DFT-PBEsol run on Cu4In3GaO8 (P2/m), +2% uniaxial strain along [100] (remark: doubtful) finished: hole mass (harmonic mean over directions) = 2.701 m_e
DFT-PBEsol run on monoclinic Pb6SeTe5 (C2/m), +2.4% equibiaxial strain in (100) (remark: doubtful) finished: hole mass (harmonic mean over directions) = 0.138 m_e
vdW-DF-cx run on orthorhombic Ge2O8SiSn (Cmm2), -2% equibiaxial strain in (001) finished: hole mass (harmonic mean over directions) = 1.359 m_e
GLLB-SC run on trigonal S5Se3Zn8 (P3m1), +2% equibiaxial strain in (0001) finished: hole mass (harmonic mean over directions) = 0.474 m_e
WC run on zinc-blende CSi, [110] axis strained uniaxially by +1.5% finished: hole mass (harmonic mean over directions) = 0.485 m_e [lab value: unstrained CSi (3C, F-43m): hole mass 0.45 m_e]
DFT-PBE run on rhombohedral AgNaO6Ta2 (R3), under 2 GPa finished: hole mass (harmonic mean over directions) = 2.007 m_e
DFT-r2SCAN run on HfO2 (C2/m) (remark: doubtful) finished: hole mass (harmonic mean over directions) = 4.755 m_e
rev-vdW-DF2 run on monoclinic Ge4SSe2Te (Pm), +1% equibiaxial strain in (001) finished: hole mass (harmonic mean over directions) = 0.662 m_e, energy relative to the unstrained cell = 1.205 meV/atom, mean in-plane stress, positive in tension = 0.828 GPa